r2SCAN+rVV10 run on OH-covered Cu2O(100) (5.6 bridging OH per nm²), a model for native Cu oxide, H2O adsorbed on a full inhibitor layer of butanethiol (bound by BuSH + OH* → C4H9S* + H2O; 5.6 per nm²), lateral cell area: 1.43 nm² finished: closest H···C contact, H of the molecule to C of the surface = 2.48 Å, adsorbate net charge from Bader analysis = 0.00 e